Computed values

r2SCAN gives the (110) face of Pd-Cu-Ga compound Pd3CuGa2 (space group P4/mmm, tetragonal) (4.4 Å film) a DOS within ~0.2 eV of EF of 0.414 states/eV per atom.
optB88-vdW predicts that Sr2Ca2La4In7Sn (space group Cm) (close pair) has a DOS within ~0.4 eV of EF of 0.703 states/eV per atom.